When the (111) C1 Sb2 Ti6 surface in #225 (19.1 Å thick film) is calculated with PET-MAD-S 1.6 (machine-learned potential), the surface energy is 1.35 J/m2.